Cd4TeS2Se (space group Cm); LAK (remark: doubtful: it includes the strain energy of another functional's geometry); ΔH_mix relative to Cd4S3Se (Cm) and Cd4Te3Se (Cm) 25.34 meV/atom